Computed values

1. wurtzite AlN (space group P63mc), Ca on Al's site next to S on N's site, charge +1, spin 1/2, about Cs symmetry, nucleus: Al with 4 N at 1.85 to 1.97 Å, 1.97 Å from the atom with the most spin: DD-PBE0 on HSE06 geometries (remark: the isotropic part lacks core polarization) isotropic ²⁷Al HFCC -17.8 MHz, ²⁷Al anisotropic hyperfine constant b (A∥ = a + 2b) 0.79 MHz
2. rhombohedral perovskite lanthanum aluminate, F-for-O substitution, with the pure elements as reservoirs: rev-vdW-DF2 with HSE06 band edges (remark: not checked against measurements) formation energy (EF = Eg/2) -0.58 eV, stable charge state q at midgap EF 1 e
3. the gas-phase protolysis VOCl3 + CH3OH → VO(CH3O)Cl2 + HCl: ωB97M-V//ωB97X-D3(BJ) (remark: this method missed its lab check on activation energies) H(TS) − H(separated reactants) at 298 K on the singlet (S = 0) surface 35.3 kJ mol⁻¹
4. second intermediate in In–Sb bond cleavage of In(OH)₂(H₂O)-SbH₂ (InSb cluster model) by HBr in water, 3 further explicit waters, etchant at 1 mol/L, its parts already together, a path on which the metal first binds the new group; at this point: with the bond whole and a new group other than water on the metal: B3LYP-D4/C-PCM In–Sb distance to the leaving group 3.095 Å, new In–Br bond length 2.664 Å, angle between the newly formed bond and the leaving-group bond 95 °
5. adsorbate-free (111) surface of CoSi₂ with Si/Co/Si as its top three atomic layers, N atom (bonded to 2 C and Ta, and to Si of the surface) of intact adsorbed Ta(NMe2)5, coverage 0.91 per nm²: RPBE ΔSCF on r2SCAN+rVV10 geometries (remark: not checked against measurements; at best metastable, as a reacted form is lower) core-level N 1s binding-energy shift (relative to N bonded to 2 C and Ta in gaseous Ta(NMe2)5, a mean over 5 such atoms, after adding the adsorbate-free surface's work function) 1.22 eV
6. Cd-substituted wurtzite ZnO (8.33% cation-site substitution), (0001) film at -2% biaxial strain, one quasi-random Zn44Cd4O48 cell, uniform polarization reversal through the layered hexagonal structure: LDA (remark: the same calculation in r2SCAN+rVV10 missed its lab check; real films switch at far lower fields) forward-switching intrinsic Ec, from the steepest gradient of the energy–polarization path 44.6 MV/cm, Ec,int from the path's maximum slope, backward direction 43.2 MV/cm
7. an antiparallel bilayer of CdI2-type ZnBr2 on ZrS2 in AbC AcB stacking, sites lettered from the bottom, anions in capitals, strained to a common lattice: rev-vdW-DF2 (remark: not checked against measurements) valence band edge referenced to the upper vacuum level -6.545 eV, EC − E_vac,top -5.333 eV
8. bare m-HfO₂(1̄11) surface, F atom (bonded to Cl, and to Hf of the surface; F-Cl 1.93 Å, F-surface Hf 2.20 Å) of intact adsorbed ClF3, coverage 0.76 per nm²: r2SCAN+rVV10 (remark: at best metastable, as a reacted form is lower) vertical offset Δz from the highest non-H atom of the pre-adsorption surface 1.1 Å
9. amorphous Ga-Zn-O with Ga:Zn = 5:1, Ga atom (bonded to 5 O; 3.52 Å from the defect) at an O vacancy holding one H (charge -1; as H on metal; the missing O was bonded to 2 Ga and 1 Zn; nearest metals Ga at 1.4 Å, Ga at 1.8 Å, Zn at 2.8 Å, Ga at 3.2 Å and Ga at 3.3 Å): r2SCAN (remark: not checked against measurements; a learned potential made the glass; metals trap two of the electrons; without the cell's charged background, about 0.2 eV higher per unit of positive charge; with the core hole its sign may differ) initial-state Ga 1s core-level binding energy shift relative to the Ga average in the defect-free film -0.31 eV, initial-state Ga 1s core-level binding energy shift relative to the same atom in the defect-free structure -0.38 eV
10. amorphous InGaZnO₄ quenched at 3 K/ps, O atom (neighbours Ga at 1.92 Å (which has 5 O), Zn at 1.97 Å (3 O), In at 2.30 Å (5 O), In at 2.37 Å (6 O); 3.67 Å from the defect) at an O vacancy (charge +2; the missing O was bonded to 1 In, 1 Ga and 1 Zn; nearest metals Zn at 2.3 Å, Zn at 2.8 Å, Ga at 3.0 Å, Ga at 3.0 Å and In at 3.2 Å), 1 eV broadening, energy scale calibrated to ZnO's measured peak: LAK with a full core hole on r2SCAN geometries (remark: not checked against measurements; a learned potential made the glass) O K-edge absorption intensity at the top of peak 1 of 3 (as a cross section) 1.56 Mb, peak absorption cross section at the oxygen K edge (2nd peak out of 3) 0.70 Mb, σ_peak (O K-edge XAS, peak 3 of 3) 0.37 Mb
11. ZnF2(101), reaction Zn(acac)2* → Zn vacancy + Zn(acac)2(g) at a top Zn atom (originally bonded to 5 F), 1.32 nm² cell: HSE06-D3(BJ)//r2SCAN+rVV10 (remark: not checked against measurements; a state may be metastable) energy to desorb the etch product 3.01 eV
12. NH₂/NH-terminated a-Si₃N₄ (4.3 NH₂ nm⁻², 4.3 NH nm⁻²), etch step (*N)3SiF + HF(g) + HF(g) → (*N)2SiF2 + *NH + HF(g) (HF breaking the Si-N back bond, with a second HF as the proton's relay), at the Si that starts bonded to F at 1.60, N at 1.73, N at 1.76 and N at 1.78 Å, whose 1.78 Å bond breaks, 1.16 nm² cell: transition-state theory on RPBE//r2SCAN+rVV10 (remark: r2SCAN+rVV10 missed its lab check on barriers; a higher saddle may lie on the way; a proton is already shared or passed in the adsorbed state; its edge-sharing tetrahedra may be unusually reactive; one patch of a glass that a learned potential made; one site of one small amorphous model; the surface is metastable, as it has a lower form) log10 of the rate constant in s⁻¹ for reaction from the adsorbed state at 25 °C -2.0, log10 of the rate constant in s⁻¹ for reaction from the adsorbed state at 250 °C 4.3, log10 of the rate constant in s⁻¹ for reaction from the adsorbed state at 600 °C 7.7
13. AlMe2(OiPr) adsorbed on 4H-SiC(0001), with one H on each top Si atom, coverage 1.02 per nm², intact: r2SCAN+rVV10 minimum non-bonding separation of adsorbate Al from surface H 2.44 Å
14. titanium interstitial in amorphous Si₃N₄, charge +3, mean over cells' lowest sites: r2SCAN (remark: this method missed its lab check; a learned potential made the glass; the guest binds to a flaw of the glass in some cells) first-neighbour distance of the Ti atom 1.96 Å
15. titanium-doped Hf₀.₇₅Zr₀.₂₅O₂, monoclinic P21/c polymorph, 3.12% cation-site doping, stress-free, one quasi-random Hf23Zr8TiO64 cell: LDA orientationally averaged static dielectric constant, clamped cell 18.5, smallest principal component of the clamped static dielectric tensor 14.9, intermediate principal low-frequency dielectric constant at constant strain, ionic plus electronic 19.3, largest principal static dielectric constant at fixed strain 21.4
16. amorphous In-Zn-O with In:Zn = 1:2, O atom (bonded to 3 In and 1 Zn at 1.99 to 2.47 Å), defect-free, quenched sample 3: LAK on r2SCAN geometries (remark: such values missed their lab check; a learned potential made the glass) nuclear quadrupole coupling constant C_Q of ¹⁷O 1.00 MHz
17. InAl3As4 (space group P-43m), Nb on Al's site, an ordered alloy: DD-RSH-CAM shortest Nb–As separation, defect charge -1 2.57 Å, off-center distance of the Nb dopant, charge state -1 0.02 Å
18. SiMe3Cl adsorbed on bare NiO(100), coverage 0.73 per nm², intact: HSE06-D3//r2SCAN+rVV10 (remark: not checked against measurements; no Hubbard U) energy of adsorption, negative when adsorption is favorable -0.79 eV
19. amorphous indium silicon oxide (In:Si = 14:1 in atomic ratio) with interstitial hydrogen, mean over sites, Fermi level at the conduction band minimum, against ½H2: HISS (remark: a learned potential made the glass; not checked against measurements; some of its traps are shallow in r2SCAN, and may ionise in a larger cell) E^f (q = -1) 0.90 eV
20. CuAl2 (space group I4/mcm), Re migration by the vacancy mechanism, on Al's site, paired with a vacancy of Al: r2SCAN Q_Bader(Re), lowest-energy state -1.84 e, local magnetic moment on Re in the most stable configuration 0 Bohr magnetons, ground-state relaxation volume -8.8 Å³, d_min(Re-Al) in the lowest-energy configuration 2.51 Å, d_min(Re-Cu) in the lowest-energy configuration 2.69 Å
21. molybdenum phosphide (space group P6̄m2, No. 187), Bi-for-Mo substitution: r2SCAN partial charge on bismuth from Bader analysis 0.83 e, magnetic moment on the Bi atom 0 Bohr magnetons, relaxation volume 17.4 Å³, shortest bismuth-phosphorus distance 2.66 Å, shortest bismuth-molybdenum distance 3.20 Å
22. tetragonal (P42/nmc) ZrO2 with Sc on 6.25% of the cation sites and Cl on 3.12% of the anion sites, stress-free, one quasi-random Zr30Sc2O62Cl2 cell: r2SCAN+rVV10 (remark: the tetragonal cell is distorted, and is tetragonal only on average) Bader charge of Sc (average) 2.08 e, Bader charge of Zr (average) 2.68 e, Bader charge of O (average) -1.34 e, Bader charge of Cl (average) -0.69 e
23. zinc blende aluminum antimonide, Sr-for-Al substitution: r2SCAN+rVV10 Bader charge of the Sr atom in charge state +1 1.38 e, Bader charge of the Sr atom in charge state -1 1.37 e
24. ferroelectric orthorhombic (Pca2_1) Hf₀.₅Zr₀.₅O₂(001) sandwiched between short-circuited Si-terminated CoSi₂(001) electrodes, 8 cation planes thick, ordered alloy, fluorite-type CoSi2 strained to fit the film, abrupt single-domain model, polarization counted from cubic fluorite, with 1/2 H added for each outermost cation at its top interface, polarized toward the top interface, planes counted from the interface that the polarization points away from: r2SCAN+rVV10 (remark: not checked against measurements; the electrode is strained by up to 5.1%) average Bader charge of the cations in cation plane 7 2.66 e, average Bader charge of the cations in cation plane 8 2.36 e
25. bixbyite indium oxide, Ru-for-In substitution, S6-symmetric In site, charge +2, 3 unpaired electrons, no free-carrier scattering, 1e20 defects/cm³: PBEsol (partly with r2SCAN force constants) + T-matrix and Boltzmann transport (remark: the same calculation in r2SCAN missed its lab check on dopants that give free carriers; the defect's scattering is probably a little low; leaves out scattering by the defect's spin or reorientation; the change in the bonds probably reaches beyond the atoms calculated) average rate of phonon scattering by defects at 0.5 THz 0.020 ns⁻¹, average rate of phonon scattering by defects at 1 THz 0.30 ns⁻¹, average rate of phonon scattering by defects at 1.5 THz 1.6 ns⁻¹, average rate of phonon scattering by defects at 2 THz 6.2 ns⁻¹, average rate of phonon scattering by defects at 3 THz 49 ns⁻¹, average rate of phonon scattering by defects at 4 THz 65 ns⁻¹
26. clean (0001) surface of ruthenium, band of the antisymmetric B-Cl stretch of Cl bonded to B and Ru (mixed with the Ru-B stretch of B bonded to two Cl and three Ru; one mode per cell) at the reacting site after the step BCl3 → BCl2* + Cl*, 1.0 nm² cell: r2SCAN+rVV10 (remark: not checked against measurements; the product may have lower forms) infrared intensity per cell for polarization perpendicular to the surface 11 km/mol
27. alpha-quartz germanium dioxide, Si-for-Ge substitution neighboring an Al-for-Ge substitution, charge -1, atom: Al with 4 O at 1.74 to 1.75 Å, part of the defect: r2SCAN net Bader charge on Al in the ground state 2.50 e
28. silicon (space group Fd3̄m, No. 227), interstitial Zr at the full screw dislocation core, Burgers vector 1/2⟨110⟩, line along ⟨110⟩, core structure: glide set, reconstructed with a double period, one defect per 15.4 Å of line: r2SCAN (remark: not checked against measurements) charge transition level ε(+1/0) in the bulk, relative to the VBM 0.64 eV, charge transition level ε(0/-1) in the bulk, relative to the VBM 0.70 eV
29. wurtzite Zn₀.₆₇Mg₀.₃₃O with substitutional Li on 4.17% of cations, charge-compensated by O vacancies on 2.08% of the O sublattice, stress-free, one quasi-random Zn30Mg16Li2O47 cell, uniform polarization reversal through the layered hexagonal structure: LDA (remark: not checked against measurements) energy barrier to polarisation reversal, ΔEb 41.5 meV per formula unit, end-point energy difference of the switching path (final minus initial) at fixed dopant arrangement 4.6 meV per formula unit, ½ΔP on switching, c-axis component 80.5 μC/cm²
30. titanium nitride (space group Fm3̄m, No. 225), brittle cleavage on a (100) plane containing an interstitial carbon layer, 2.79 C per nm² or 1 per 4 primitive cells of the plane, neutral cell, cut between atomic planes 2.12 Å apart, with Ti and N outermost on both sides: r2SCAN unrelaxed separation energy at an opening displacement of 2.2 Å 2.614 J/m², rigid separation energy in the large-separation limit 2.813 J/m²
31. a single Zr adatom on Ag(100): r2SCAN+rVV10 (remark: this method missed its lab check on barriers) lowest hopping diffusion barrier 0.612 eV, exchange diffusion barrier with a surface atom 0.437 eV
32. B4 zinc oxide, Os-for-Zn substitution, net spin 2 μB at charge +2 and 3 μB at charge +1, in a metastable form at charge +2: r2SCAN (remark: a lower electronic state was found; the spin is unsure; from an extrapolated curve; such barriers missed their lab check, and real ones can be far lower) Eb,n (classical, CC diagram, q = +2 before capture) 0.27 eV, Marcus barrier for electron capture in charge state +2 0.26 eV, Marcus-theory energy barrier to hole capture, initial charge +1 0.01 eV